With r2SCAN+DMFT at 600 K, paramagnetic, we obtain for K₂S₅V₂ (space group C2/c, no. 15) (double counting: following, bands: r2scan, kelvin: 600) a paramagnetic bandgap Eg calculated with DMFT of 0.0 eV, a max. long-lived local moment mz (DMFT, PM phase) of 0.81 Bohr magnetons and a maximum DMFT instantaneous local moment √⟨m_z²⟩ of 1.83 Bohr magnetons.
With DFT (r2SCAN), we obtain for NScZr (space group R-3m, no. 166) a mass density of 5.32 g/cm^3, a decomposition energy ΔEd (compound minus competing phases) of 38 meV/atom, an E_coh of 6.26 eV per atom and an electronic DOS g(EF) of 0.28 per eV per atom.
With r2SCAN+U, we obtain for BaSrCu2O4 (space group P42/nnm) a mass density of 6.00 g/cm^3 and a decomposition energy ΔEd (compound minus competing phases) of 52 meV/atom.
With hybrid DFT (HSE06), we obtain for BCuO₂ (space group I-42d, no. 122) a theoretical bandgap of 2.90 eV.
Calculations on F₅FeMn (space group Pmma, no. 51) with r2SCAN+U yield a theoretical bandgap of 1.07 eV.
Calculations on BFeSe₃ (space group C2/m, no. 12) with r2SCAN+rVV10 yield a formation energy per atom of -0.24 eV per atom.
With PBEsol+DMFT at 600 K, paramagnetic, we obtain for Ca₃LaNb₃O₁₂Zr (space group Pc, no. 7) (double counting: following, bands: pbesol, kelvin: 600) a DMFT spectral gap in the paramagnetic state of 0.0 eV, a DMFT mass renormalization of 2.03, a Sommerfeld constant per formula unit calculated within DMFT of 48.7 mJ/(mol K²), a max. long-lived local moment mz (DMFT, PM phase) of 1.07 Bohr magnetons and a maximum DMFT instantaneous local moment √⟨m_z²⟩ of 1.79 Bohr magnetons.
Calculations on MgN₂Zr (space group R-3m, no. 166) with r2SCAN+rVV10 yield a G of 137 GPa and a Young's modulus of 333 GPa.
With DFT (r2SCAN), we obtain for Co₂FeHf₃N (space group Fd-3m, no. 227) a net magnetic moment μ of 0.63 μB/atom.
With DFT (r2SCAN), we obtain for MoO₄Ta (space group P2/c, no. 13) a net magnetic moment μ of 0.00 μB/atom.
With DFT (r2SCAN), we obtain for HNb₁₂Sb₄ (space group P-4m2, no. 115) a volume of 17.5 A^3/atom.
With r2SCAN+U, we obtain for In2CrO3 (space group P1) a volume of 13.8 A^3/atom.